{"formula": "orthorhombic Ga3Sc5N8", "sg": "Pmmm, No. 47", "xc": "DFT (PBEsol)", "polycrystalline shear wave velocity [km s⁻¹]": 5.095, "Debye temperature ΘD from the average sound velocity [K]": 764.5}